DFT results

CdHgSSe(100) surface in Pmn2_1, film 10.6 angstroms in thickness
functional: r2SCAN
surface energy: 0.3 J/m2

La-Y-Ga compound LaY2Ga6 in P-31m, Al on the Ga site (Al_Ga), 1 in every 18 substituted
functional: HSE06
substitution energy: 0.3 eV

Mg-Au-Cu compound MgAuCu2 in I4/mmm
functional: PBEsol
volume: 14 Å³/atom

Cr-Ir-Ni compound CrIrNi in P2_1/m, (010) face, film 10.4 angstroms in thickness
functional: HSE06
remark: doubtful: it includes the strain energy of another functional's geometry
surface energy: 2.6 J/m2

Sc-Zr-Pt-Pd compound ScZrPtPd in F-43m
functional: r2SCAN
volume: 18 Å³/atom

Sr-Pt-In compound SrPtIn in P-62m
functional: HSE06
remark: doubtful: it includes the strain energy of another functional's geometry
energy of formation: -0.8 eV/atom

MnAl6 in Cmcm
functional: rMS-RPBEl
density of states within about 0.4 eV of the Fermi level: 0.313 states/eV per atom

zirconium germanide Zr3Ge in I-4
functional: PBEsol
density of states within about 0.4 eV of the Fermi level: 0.973 states/eV per atom

K4AgAuP2 in C2/m, neutral K vacancy, 32-atom cell
functional: PBEsol
calculated widest gap near the Fermi level: 0.963 eV
calculated gap between filled and empty levels: 0.000 eV

Pb4S2SeTe in Pmm2
functional: WC
calculated gap between filled and empty levels: 0.115 eV
calculated widest gap near the Fermi level: 0.221 eV

Ti-Ga compound Ti3Ga in Pmmn, (001) face, film 10.2 angstroms in thickness
functional: r2SCAN+rVV10+SOC
density of states within about 0.2 eV of the Fermi level: 0.880 states/eV per atom

SrS3 (strontium trisulfide) in Aea2
functional: HSE06
calculated widest gap near the Fermi level: 2.127 eV
calculated gap between filled and empty levels: 2.127 eV

Mn-Co-Ga compound MnCoGa2 in P4/mmm, neutral Ga vacancy (V_Ga), supercell of 32 atoms
functional: BEEF-vdW
density of states within about 0.4 eV of the Fermi level: 0.610 states/eV per atom
spin polarisation near the Fermi level: -19.85 %
largest spin moment on one atom: 2.573 μB

Sn-Hg-Bi compound Sn2HgBi2 in P4/mbm, (100) face, film 12.9 angstroms in thickness
functional: r2SCAN
density of states within about 0.2 eV of the Fermi level: 0.263 states/eV per atom

Ag-Cu compound AgCu7 in Fmmm, Zn on the Ag site (Zn_Ag), 1 in every 4 substituted
functional: r2SCAN
substitution energy: -0.8 eV

Ti-Pt-Pd compound TiPtPd in Pnma, Zr on the Ti site (Zr_Ti), 1 in every 8 substituted
functional: PBEsol
substitution energy: -0.2 eV